Simulation summary

TM run on MoS2Te2W in Pm, monoclinic, two-dimensional crystal, 1 layer (remark: doubtful: it includes the strain energy of another functional's geometry) finished: formation enthalpy = -0.55 eV per atom